Task: estimate the r2SCAN result for boron-doped wurtzite AlN (2.08% of cation sites) (stress-free, one quasi-random Al47BN48 cell) (remark: not checked against measurements).
Answer: lattice parameter a 3.097 Å and lattice constant c 4.962 Å

Task: estimate the CCSD(T)//ωB97X-D3(BJ) result for the gas-phase dissociation Cu(PMe3) → Cu + PMe3 (remark: not checked against measurements).
Answer: dissociation energy at 0 K 0.95 eV